Task: estimate the r2SCAN meta-GGA result for Au₂BiSi₃ in P1̄.
Answer: formation enthalpy 0.04 eV/atom

Task: estimate the r2SCAN meta-GGA result for Co4ZnAl3 in Im-3m.
Answer: formation enthalpy -0.37 eV/atom

Q: What does r2SCAN+rVV10 give for As₃CoMo₂ in Pnma?
A: The formation enthalpy is -0.24 eV/atom.

Task: estimate the r2SCAN+U result for manganese tetraborate in Pmn2₁.
Answer: formation enthalpy -2.54 eV/atom

Task: estimate the r2SCAN meta-GGA result for BaHfO₆W in Pnma.
Answer: formation enthalpy -3.12 eV/atom

Q: What does r2SCAN+rVV10 give for BiLaO₆Sb in P2₁/c?
A: The formation enthalpy is -2.15 eV/atom.

Task: estimate the r2SCAN meta-GGA result for SiAs2Se5 in P21/c.
Answer: formation enthalpy -0.28 eV/atom

Task: estimate the r2SCAN meta-GGA result for Hf₄In₅Mn₂ in P2/m.
Answer: formation enthalpy -0.21 eV/atom

Q: What does r2SCAN meta-GGA give for As₄Be₄Sn₅ in F4̄3m?
A: The formation enthalpy is 0.69 eV/atom.

Q: What does r2SCAN meta-GGA give for InMgN₃Si in C222₁?
A: The formation enthalpy is -0.85 eV/atom.

Task: estimate the r2SCAN+rVV10 result for Sn2(PO4)F in P21/c.
Answer: formation enthalpy -2.09 eV/atom

Q: What does r2SCAN meta-GGA give for scandium borate in P2₁?
A: The formation enthalpy is -3.14 eV/atom.